{"compound": "BaCdS₂", "space_group": "Pmc2₁, orthorhombic", "system": "start: HSE06", "method": "derived from G0W0 from HSE06", "one-shot GW bandgap correction ΔE_g on top of HSE06 [eV]": 0.60}
{"compound": "HgCd₃Te₄", "space_group": "P4̄3m, cubic", "method": "r²SCAN+rVV10", "net spin moment [μ_B/atom]": 0.00}
{"compound": "Mn₂CuB₂", "space_group": "P4/mbm, tetragonal", "method": "r2SCAN", "maximum atomic magnetic moment μ_max [μ_B]": 2.84, "saturation magnetization [T]": 1.39, "abs(P(E_F)) [%]": 7, "energy of the lowest non-ferromagnetic order relative to the ferromagnetic state [meV per magnetic atom]": 29.2}
{"compound": "GeSiON₂", "space_group": "Cm, monoclinic", "method": "HSE06", "calculated E_g [eV]": 5.26}
{"compound": "Ru₄Ir₅(301)", "space_group": "I4/mmm, tetragonal", "method": "r2SCAN", "vacuum work function [eV]": 5.28}
{"compound": "SrAl₂Sb₂O₇", "space_group": "R32, rhombohedral", "method": "r2SCAN", "net spin moment [μ_B/atom]": 0.00}
{"compound": "Cu₂Al₂SeS₃(001)", "space_group": "C2, monoclinic", "method": "r2SCAN", "surface energy σ [J m-2]": 0.56}
{"compound": "C₂S₄O₆F₄", "space_group": "P2₁/c, monoclinic", "method": "HSE06", "calculated minimum vertical gap between the valence and conduction bands [eV]": 4.60}